Compound  Space group  Case  experiment  Theory  Bulk modulus B_0 [GPa]
RhPt4Ag3  P3m1  -  -  MACE-MPA-0 (machine-learned potential)  154
orthorhombic ordered MgS0.25Se0.5Te0.25  C222, No. 21  C222-type ordering  -  SevenNet-l3i5 (machine-learned potential)  41
trigonal NbW2MoS8  P3m1, No. 156  -  -  rVV10  58
orthorhombic Ti3VC3  Cmcm, No. 63  -  -  r²SCAN  216
tetragonal MnCo2PtNi4  P4/mmm, No. 123  -  -  MACE-MPA-0 (machine-learned potential)  192
rhombohedral BaSnO3  R-3, No. 148  -  BaSnO3 (cubic, Pm-3m): bulk modulus = 146 GPa (ceramic)  r²SCAN  104
hexagonal CaTl2As2  P6_3/mmc, No. 194  -  -  r²SCAN  43
orthorhombic ScZr2NbC4  Imma, No. 74  -  -  PET-OMAD-S (machine-learned potential)  214
monoclinic Ag2HgSiSe3Te  Cm, No. 8  -  -  PET-OMat-S (machine-learned potential)  42
monoclinic SrPdAl2  P2_1/m, No. 11  -  -  PET-OMat-S (machine-learned potential)  55
rhombohedral Zr2WTi2C5  R3m, No. 160  R3m ordered phase, 12% dissimilar pairs  -  PBEsol  274
CI3F  Pnma  -  -  PET-MAD-S 1.6+D3(BJ) (machine-learned potential)  10